Simulation summary

Br3Li6N (Ibca, no. 73), bromine-on-nitrogen antisite, 8a position with (x, y, z) = (0, 0, 0)
functional: r²SCAN with HSE06 band edges
remark: further charges may be stable
number of unpaired electrons in the +2 charge state: 0.00
number of unpaired electrons in the +1 charge state: 1
number of unpaired electrons in the 0 charge state: 0.00

AlNO2Zn2 (Cmc21, no. 36), substitutional indium on the zinc site
functional: r²SCAN with HSE06 band edges
remark: further charges may be stable
number of unpaired electrons in the +1 charge state: 0.00
number of unpaired electrons in the 0 charge state: 1

CuGaSe3Zn (Cm, no. 8), zinc-on-gallium antisite
functional: r²SCAN with HSE06 band edges
remark: further charges may be stable
number of unpaired electrons in the 0 charge state: 1
number of unpaired electrons in the -1 charge state: 0.00

CaIn2P2 (P63/mmc), S on P's site
functional: r²SCAN with HSE06 band edges
number of unpaired electrons in the +1 charge state: 0.00
number of unpaired electrons in the 0 charge state: 1
number of unpaired electrons in the -1 charge state: 0.00

CaWO4 (I41/a), Nb on W's site
functional: r²SCAN with HSE06 band edges
remark: further charges may be stable
number of unpaired electrons in the +1 charge state: 0.00
number of unpaired electrons in the 0 charge state: 1
number of unpaired electrons in the -1 charge state: 0.00

C10H8N6Se2Zn (Cmce, no. 64), hydrogen vacancy defect, 16g (0.11, 0.18, 0.06)
functional: r²SCAN+rVV10 with HSE06 band edges
number of unpaired electrons in the +1 charge state: 0.00
number of unpaired electrons in the 0 charge state: 1
number of unpaired electrons in the -1 charge state: 0.00

Y3CuSiS7 (P63), Al on Si's site
functional: r²SCAN with HSE06 band edges
remark: further charges may be stable
number of unpaired electrons in the 0 charge state: 1
number of unpaired electrons in the -1 charge state: 0.00

yavapaiite-type BaGeO8P2, substitutional potassium on the barium site
functional: r²SCAN with HSE06 band edges
remark: further charges may be stable
number of unpaired electrons in the 0 charge state: 1
number of unpaired electrons in the -1 charge state: 0.00

La2O5Pd2 (P42/m, no. 84), lanthanum vacancy defect
functional: r²SCAN with HSE06 band edges
remark: further charges may be stable
number of unpaired electrons in the -2 charge state: 1
number of unpaired electrons in the -3 charge state: 0.00

C10H12CdN4O4 (P-1, no. 2), substitutional fluorine on the oxygen site, Wyck. 2i, x/a = 0.13, y/b = 0.29, z/c = 0.89
functional: r²SCAN+rVV10 with HSE06 band edges
number of unpaired electrons in the +1 charge state: 0.00
number of unpaired electrons in the 0 charge state: 1
number of unpaired electrons in the -1 charge state: 0.00

ZnGa3ON3 (P1), N on O's site, site 1a at 0.16 0.83 0.45
functional: r²SCAN with HSE06 band edges
remark: further charges may be stable
number of unpaired electrons in the 0 charge state: 1
number of unpaired electrons in the -1 charge state: 0.00

CaO2Zn (Pna21, no. 33), substitutional lithium on the calcium site
functional: r²SCAN with HSE06 band edges
remark: further charges may be stable
number of unpaired electrons in the 0 charge state: 1
number of unpaired electrons in the -1 charge state: 0.00

zinc-blende ZnTe, substitutional tantalum on the zinc site
functional: r²SCAN+rVV10 with HSE06 band edges
number of unpaired electrons in the +2 charge state: 1
number of unpaired electrons in the +1 charge state: 2
number of unpaired electrons in the 0 charge state: 3

Br3Cu3P4S3 (Pnma, no. 62), copper vacancy defect, 8d site (0.18, 0.02, 0.47)
functional: r²SCAN with HSE06 band edges
remark: further charges may be stable
number of unpaired electrons in the 0 charge state: 1
number of unpaired electrons in the -1 charge state: 0.00

AsMgPSi (Cc, no. 9), substitutional carbon on the arsenic site
functional: r²SCAN with HSE06 band edges
remark: further charges may be stable
number of unpaired electrons in the 0 charge state: 1
number of unpaired electrons in the -1 charge state: 0.00

Mg2SSe2Zn (Cmc21, no. 36), substitutional aluminum on the zinc site
functional: r²SCAN with HSE06 band edges
remark: further charges may be stable
number of unpaired electrons in the +1 charge state: 0.00
number of unpaired electrons in the 0 charge state: 1